Relaxed structures from a DFT study of these cases:
- H2 adsorbed on a full inhibitor layer of butylphosphonic acid (bound by BuPO3H2 + OH* → PC4H10O3* + H2O; 1.4 per nm²) on amorphous WO3 with 4.1 OH per nm² (a model of tungsten's native oxide)
- the reaction C4H10O3P* + H2 → BuPO3H2 + H* at a full inhibitor layer of butylphosphonic acid (bound by BuPO3H2 + OH* → PC4H10O3* + H2O; 1.4 per nm²) on amorphous WO3 with 4.1 OH per nm² (a model of tungsten's native oxide)

They can include metastable forms and reference structures, such as a clean host or a free molecule. Learned potentials proposed many of the starting structures, and made any amorphous part.

A slab (C8H26O79P2W24), relaxed in r2SCAN+rVV10 with the first 41 atoms held:
139
Lattice="13 0 0 -6.5 11.2583 0 0 0 30" pbc="T T F"
O 9.265 6.312 6
O 4.03 7.802 6.834
O 5.083 1.396 6.901
O 6.802 7.093 6.995
W 8.525 6.497 7.505
O 9.619 2.319 7.848
W 5.19 7.299 7.954
O -4.59 11.031 8.09
O 8.461 4.839 8.161
O -3.351 7.589 8.39
W 5.209 1.922 8.495
O -0.436 8.037 8.541
O 4.078 3.421 8.591
O 6.772 2.964 8.651
O 0 2.267 8.779
O 4.562 5.848 8.786
O 1.914 5.646 9.039
W 8.707 3.062 9.056
O 5.324 8.605 9.173
O 6.236 0.538 9.312
O -2.498 9.727 9.434
O 3.776 1.086 9.534
O 7.17 6.813 9.628
W -1.751 8.041 9.59
W 3.143 4.679 9.686
W -3.952 10.958 9.659
O -5.116 9.355 10.006
O -2.032 6.262 10.066
O 8.383 1.628 10.191
O 9.856 3.882 10.182
O 2.038 3.284 10.321
W 0.402 2.379 10.408
O 1.269 0.734 10.642
W 6.707 8.163 10.662
O -0.513 4.042 10.75
W 7.045 0.512 11.014
O 11.819 1.503 11.228
O 2.555 7.682 11.188
O 1.342 10.29 11.179
O 3.686 5.254 11.291
O -0.996 8.367 11.286
O 5.691 9.837 11.305
W -1.931 4.963 11.415
O 5.266 7.309 11.637
O 5.394 0.18 11.755
O -3.487 10.381 11.773
O 9.24 5.733 11.978
O 7.752 7.891 12.188
W 5.12 11.232 12.212
O -1.015 6.089 12.45
W 3.57 7.034 12.381
O 7.247 1.71 12.517
O 3.262 1.675 12.565
O 10.55 3.704 12.733
O 3.464 10.974 12.694
O 0.643 2.664 12.761
W 3.882 0.141 12.94
W -0.731 8.164 13.217
W 8.756 6.791 13.34
O -2.716 7.705 13.349
O 1.019 8.751 13.294
O 2.29 6.055 13.486
O 3.597 8.458 13.572
O -1.379 9.715 13.669
O 6.091 11.198 13.683
O 4.595 5.82 14.029
O 7.222 5.925 13.999
O 5.296 0.957 14.228
W 6.814 1.884 14.332
O 7.939 0.019 14.371
W 0.775 3.137 14.443
O 2.635 3.514 14.377
O 6.145 3.485 14.368
W 2.34 9.752 14.377
O 8.682 2.837 14.535
O 9.681 5.428 14.524
O -3.734 10.934 14.509
W 10.229 3.694 14.592
O -0.791 4.065 14.6
O 10.988 1.799 14.732
O -0.553 7.325 14.834
O 8.268 8.19 14.86
W 3.031 5.26 15.059
O 3.957 10.488 15.328
O 0.495 1.691 15.439
W 6.057 5.548 15.429
H -0.854 6.669 15.515
W -4.646 9.803 15.604
W 11.763 0.444 15.663
O 1.268 4.619 15.843
O 1.783 9.031 15.829
O 4.419 4.674 16.126
O 2.736 6.704 16.138
O 5.926 7.085 16.146
O 6.702 10.422 16.101
O 7.028 1.608 16.235
H 2.159 7.509 16.152
H 0.533 5.139 16.29
O 10.401 3.841 16.523
H -0.536 9.748 16.489
O 7.166 4.729 16.577
H -1.25 9.887 16.647
O -0.838 5.687 16.904
O -3.735 9.643 17.032
H 4.63 1.247 17.104
O 11.401 0.983 17.272
H 7.516 3.967 17.278
H 2.16 1.3 17.369
H 8.937 6.393 17.367
P -1.701 4.639 17.54
H 9.566 0.896 17.747
P 7.489 1.631 17.718
O 8.651 0.594 17.916
H -1.071 2.609 17.996
H -2.729 7.348 17.998
C 4.783 1.55 18.145
H 4.826 2.646 18.142
O 7.888 3.023 18.123
O -0.813 3.527 18.221
C -3.488 6.612 18.274
C 2.282 1.611 18.41
H 2.248 2.704 18.426
H -0.373 11.142 18.54
C 6.114 0.972 18.639
H 6.726 6.299 18.693
C -2.787 5.338 18.762
C 3.594 1.085 18.976
H 1.421 1.241 18.971
H 9.503 4.556 19.042
H -4.713 8.203 19.003
H -2.925 11.249 18.991
C 8.583 7.204 19.333
H -2.163 5.555 19.636
C 7.335 6.37 19.596
H 6.29 1.213 19.692
H 7.578 5.353 19.912
H 3.716 1.415 20.013
H -3.852 7.342 20.262
H 6.723 6.821 20.378

A slab (C8H26O79P2W24), relaxed in r2SCAN+rVV10 with the first 41 atoms held:
139
Lattice="13 0 0 -6.5 11.2583 0 0 0 30" pbc="T T F"
O 9.265 6.312 6
O 4.03 7.802 6.834
O 5.083 1.396 6.901
O 6.802 7.093 6.995
W 8.525 6.497 7.505
O 9.619 2.319 7.848
W 5.19 7.299 7.954
O -4.59 11.031 8.09
O 8.461 4.839 8.161
O -3.351 7.589 8.39
W 5.209 1.922 8.495
O -0.436 8.037 8.541
O 4.078 3.421 8.591
O 6.772 2.964 8.651
O 0 2.267 8.779
O 4.562 5.848 8.786
O 1.914 5.646 9.039
W 8.707 3.062 9.056
O 5.324 8.605 9.173
O 6.236 0.538 9.312
O -2.498 9.727 9.434
O 3.776 1.086 9.534
O 7.17 6.813 9.628
W -1.751 8.041 9.59
W 3.143 4.679 9.686
W -3.952 10.958 9.659
O -5.116 9.355 10.006
O -2.032 6.262 10.066
O 8.383 1.628 10.191
O 9.856 3.882 10.182
O 2.038 3.284 10.321
W 0.402 2.379 10.408
O 1.269 0.734 10.642
W 6.707 8.163 10.662
O -0.513 4.042 10.75
W 7.045 0.512 11.014
O 11.819 1.503 11.228
O 2.555 7.682 11.188
O 1.342 10.29 11.179
O 3.686 5.254 11.291
O -0.996 8.367 11.286
O 5.693 9.837 11.307
W -1.931 4.963 11.416
O 5.264 7.31 11.638
O 5.395 0.175 11.755
O -3.487 10.381 11.77
O 9.239 5.729 11.98
O 7.749 7.886 12.189
W 5.122 11.232 12.213
W 3.569 7.036 12.382
O 7.242 1.717 12.51
O -1.016 6.09 12.45
O 3.264 1.679 12.556
O 10.552 3.702 12.733
O 3.466 10.974 12.693
O 0.643 2.664 12.765
W 3.88 0.145 12.935
W -0.732 8.168 13.218
W 8.757 6.789 13.342
O -2.719 7.706 13.344
O 1.016 8.753 13.294
O 2.293 6.051 13.487
O 3.59 8.458 13.575
O -1.384 9.716 13.678
O 6.09 11.199 13.686
O 4.597 5.825 14.041
O 7.226 5.92 14.012
O 5.292 0.96 14.221
W 6.809 1.891 14.324
O 7.94 0.025 14.363
W 0.774 3.136 14.447
O 2.633 3.515 14.383
O 6.137 3.492 14.361
W 2.336 9.757 14.381
O 8.677 2.84 14.526
O 9.685 5.428 14.524
O -3.743 10.943 14.498
W 10.227 3.691 14.591
O -0.793 4.062 14.603
O 10.984 1.797 14.74
O -0.56 7.324 14.834
O -4.731 8.194 14.858
W 3.026 5.263 15.065
O 3.956 10.485 15.331
O 0.493 1.691 15.443
W 6.054 5.544 15.433
H -0.863 6.664 15.508
W -4.64 9.807 15.601
W 11.764 0.44 15.668
O 1.263 4.623 15.846
O 1.767 9.04 15.829
O 4.412 4.675 16.132
O 2.729 6.711 16.138
O 6.709 10.424 16.107
O 7.019 1.618 16.22
O 5.933 7.078 16.156
H 2.148 7.512 16.154
H 0.527 5.141 16.292
O 10.391 3.836 16.523
O 7.151 4.711 16.593
O -0.851 5.687 16.902
O -3.71 9.649 17.016
H 4.578 1.322 17.103
O 11.404 0.976 17.278
H 7.474 3.962 17.281
H 2.111 1.36 17.428
H 8.935 6.405 17.365
P -1.711 4.637 17.539
P 7.468 1.592 17.708
H 9.552 0.881 17.753
O 8.638 0.557 17.87
H -1.084 2.61 18.012
H -2.728 7.346 18.008
C 4.767 1.535 18.16
H 4.853 2.625 18.242
O 7.842 2.972 18.164
O -0.813 3.53 18.214
C -3.492 6.614 18.275
H -0.429 11.058 18.352
C 2.27 1.631 18.475
H 2.266 2.723 18.528
C 6.087 0.871 18.572
H 6.718 6.309 18.689
C -2.804 5.33 18.757
H -2.96 11.217 18.947
C 3.582 1.051 18.986
H 1.416 1.264 19.046
H 9.477 4.55 19.02
H -4.714 8.206 19.008
C 8.578 7.204 19.334
H 6.277 0.987 19.643
H -2.191 5.532 19.643
C 7.327 6.373 19.593
H 7.565 5.354 19.906
H 3.731 1.326 20.036
H 9.742 2.268 20.072
H 10.387 2.016 20.344
H -3.859 7.337 20.266
H 6.715 6.824 20.376

A slab (C8H24O79P2W24), relaxed in r2SCAN+rVV10 with the first 41 atoms held:
137
Lattice="13 0 0 -6.5 11.2583 0 0 0 30" pbc="T T F"
O 9.265 6.312 6
O 4.03 7.802 6.834
O 5.083 1.396 6.901
O 6.802 7.093 6.995
W 8.525 6.497 7.505
O 9.619 2.319 7.848
W 5.19 7.299 7.954
O -4.59 11.031 8.09
O 8.461 4.839 8.161
O -3.351 7.589 8.39
W 5.209 1.922 8.495
O -0.436 8.037 8.541
O 4.078 3.421 8.591
O 6.772 2.964 8.651
O 0 2.267 8.779
O 4.562 5.848 8.786
O 1.914 5.646 9.039
W 8.707 3.062 9.056
O 5.324 8.605 9.173
O 6.236 0.538 9.312
O -2.498 9.727 9.434
O 3.776 1.086 9.534
O 7.17 6.813 9.628
W -1.751 8.041 9.59
W 3.143 4.679 9.686
W -3.952 10.958 9.659
O -5.116 9.355 10.006
O -2.032 6.262 10.066
O 8.383 1.628 10.191
O 9.856 3.882 10.182
O 2.038 3.284 10.321
W 0.402 2.379 10.408
O 1.269 0.734 10.642
W 6.707 8.163 10.662
O -0.513 4.042 10.75
W 7.045 0.512 11.014
O 11.819 1.503 11.228
O 2.555 7.682 11.188
O 1.342 10.29 11.179
O 3.686 5.254 11.291
O -0.996 8.367 11.286
O 5.693 9.838 11.306
W -1.931 4.963 11.416
O 5.265 7.31 11.638
O 5.395 0.175 11.755
O -3.487 10.382 11.771
O 9.239 5.73 11.98
O 7.751 7.887 12.189
W 5.122 11.232 12.213
W 3.569 7.035 12.382
O 7.241 1.719 12.51
O -1.016 6.089 12.45
O 3.265 1.679 12.558
O 10.552 3.702 12.733
O 3.467 10.972 12.693
O 0.643 2.665 12.764
W 3.881 0.144 12.937
W -0.733 8.166 13.218
W 8.755 6.789 13.341
O -2.718 7.705 13.347
O 1.015 8.752 13.294
O 2.291 6.052 13.486
O 3.591 8.457 13.575
O -1.384 9.716 13.678
O 6.092 11.197 13.686
O 4.595 5.824 14.037
O 7.225 5.921 14.009
O 5.294 0.959 14.224
W 6.811 1.89 14.324
O 7.941 0.025 14.359
W 0.774 3.137 14.446
O 2.633 3.516 14.382
O 6.138 3.49 14.365
W 2.336 9.756 14.378
O 8.679 2.839 14.524
O 9.685 5.427 14.525
O -3.742 10.942 14.5
W 10.228 3.691 14.591
O -0.793 4.063 14.603
O 10.985 1.796 14.735
O -0.558 7.323 14.835
O -4.731 8.193 14.857
W 3.026 5.264 15.063
O 3.956 10.485 15.33
O 0.494 1.692 15.441
W 6.053 5.546 15.433
H -0.866 6.662 15.505
W -4.64 9.807 15.602
W 11.764 0.44 15.664
O 1.263 4.622 15.846
O 1.768 9.043 15.829
O 4.411 4.678 16.132
O 2.727 6.712 16.136
O 6.709 10.424 16.107
O 7.03 1.613 16.221
O 5.931 7.082 16.153
H 2.146 7.513 16.152
H 0.526 5.138 16.294
O 10.39 3.83 16.524
O 7.151 4.715 16.589
O -0.852 5.678 16.908
O -3.711 9.647 17.017
H 4.587 1.309 17.095
O 11.402 0.979 17.274
H 7.476 3.959 17.288
H 2.119 1.347 17.407
H 8.923 6.39 17.367
P -1.715 4.63 17.544
H 9.558 0.897 17.743
P 7.471 1.604 17.711
O 8.646 0.581 17.897
H -1.081 2.6 18
H -2.74 7.338 18.003
C 4.769 1.537 18.15
H 4.848 2.628 18.219
O 7.833 2.992 18.156
O -0.828 3.519 18.229
C -3.502 6.604 18.275
H -0.418 11.069 18.37
C 2.272 1.628 18.453
H 2.263 2.72 18.497
C 6.09 0.885 18.577
H 6.707 6.304 18.692
C -2.808 5.325 18.761
H -2.956 11.222 18.947
C 3.582 1.057 18.976
H 1.415 1.262 19.023
H 9.478 4.543 19.032
H -4.722 8.199 19.006
C 8.569 7.198 19.334
H 6.274 1.015 19.648
H -2.191 5.536 19.642
C 7.317 6.369 19.595
H 7.555 5.35 19.908
H 3.725 1.342 20.024
H -3.867 7.332 20.265
H 6.707 6.821 20.378

A slab (C4H15O76PW24), relaxed in r2SCAN+rVV10 with the first 41 atoms held:
120
Lattice="13 0 0 -6.5 11.2583 0 0 0 30" pbc="T T F"
O 9.265 6.312 6
O 4.03 7.802 6.834
O 5.083 1.396 6.901
O 6.802 7.093 6.995
W 8.525 6.497 7.505
O 9.619 2.319 7.848
W 5.19 7.299 7.954
O -4.59 11.031 8.09
O 8.461 4.839 8.161
O -3.351 7.589 8.39
W 5.209 1.922 8.495
O -0.436 8.037 8.541
O 4.078 3.421 8.591
O 6.772 2.964 8.651
O 0 2.267 8.779
O 4.562 5.848 8.786
O 1.914 5.646 9.039
W 8.707 3.062 9.056
O 5.324 8.605 9.173
O 6.236 0.538 9.312
O -2.498 9.727 9.434
O 3.776 1.086 9.534
O 7.17 6.813 9.628
W -1.751 8.041 9.59
W 3.143 4.679 9.686
W -3.952 10.958 9.659
O -5.116 9.355 10.006
O -2.032 6.262 10.066
O 8.383 1.628 10.191
O 9.856 3.882 10.182
O 2.038 3.284 10.321
W 0.402 2.379 10.408
O 1.269 0.734 10.642
W 6.707 8.163 10.662
O -0.513 4.042 10.75
W 7.045 0.512 11.014
O 11.819 1.503 11.228
O 2.555 7.682 11.188
O 1.342 10.29 11.179
O 3.686 5.254 11.291
O -0.996 8.367 11.286
O 5.715 9.835 11.326
W -1.931 4.942 11.445
O 5.284 7.305 11.645
O 5.392 0.194 11.762
O -3.491 10.406 11.773
O 9.253 5.708 12.059
O 7.787 7.897 12.181
W 5.144 11.237 12.229
O -1.008 6.098 12.448
W 3.568 7.026 12.375
O 7.234 1.717 12.524
O 3.259 1.7 12.618
O 10.664 3.669 12.732
O 3.49 10.967 12.7
O 0.639 2.818 12.877
W 3.874 0.153 12.955
W -0.734 8.154 13.19
O 2.34 6.001 13.439
W 8.713 6.807 13.366
O 0.98 8.664 13.369
O -2.71 7.652 13.47
O 3.568 8.441 13.58
O -1.405 9.694 13.654
O 6.118 11.23 13.696
O 4.629 5.81 14.043
O 7.24 5.899 14.031
O 5.297 0.911 14.251
W 6.803 1.862 14.331
O 6.104 3.447 14.398
O 1.443 11.242 14.361
O 8.625 2.825 14.545
W 2.407 9.759 14.452
O -3.741 10.945 14.513
W 0.716 3.257 14.557
W 10.155 3.702 14.625
O 10.933 1.774 14.741
O 2.605 3.487 14.725
O 9.669 5.414 14.678
O -0.908 4.083 14.779
O -0.563 7.167 14.848
O 8.193 8.225 14.833
W 3.124 5.299 15.074
H -1.379 6.701 15.083
O 3.98 10.455 15.318
H 0.503 5.808 15.377
O 0.401 1.793 15.535
O 1.126 5.057 15.517
W 6.133 5.492 15.54
W -4.656 9.818 15.614
W 11.759 0.492 15.702
O 1.793 9.019 15.872
O 6.727 10.489 16.145
O 4.471 4.676 16.19
O 2.916 6.756 16.157
O 6.007 7.04 16.238
H 2.301 7.531 16.198
O 7.051 1.571 16.251
H 10.379 3.551 16.335
O 7.262 4.668 16.596
O -3.709 9.605 17.008
H 4.642 1.316 17.114
O 11.274 0.912 17.293
H 2.198 1.363 17.344
H 7.681 3.708 17.531
P 7.497 1.524 17.718
H 9.593 0.816 17.783
O 8.664 0.523 17.945
C 4.802 1.542 18.173
H 4.883 2.632 18.245
O 7.921 2.921 18.187
C 2.303 1.629 18.4
H 2.29 2.721 18.461
H -0.417 11.061 18.461
C 6.111 0.883 18.626
H 1.425 1.251 18.926
H -2.942 11.225 18.934
C 3.595 1.059 18.967
H 6.306 1.05 19.689
H 3.705 1.343 20.019
